Computed values

Compound	System	Theory	Remark	Average interatomic distance in the bonds that stretch [Å]
hydroxylated (101) face of α-cristobalite SiO2 with 4.9 OH nm⁻² present as single silanols	band of the symmetric C-H stretch of CH2 bonded to C and O (the higher in wavenumber of 2 such; one mode per cell) at the reacting site after the step O-HfCl3* + glycol → O-HfCl2(OCH2CH2OH)* + HCl (earlier: HfCl4 binds at O-H and loses Cl as HCl), in-plane cell area of 1.6 nm²	rev-vdW-DF2	the product may have lower forms	1.102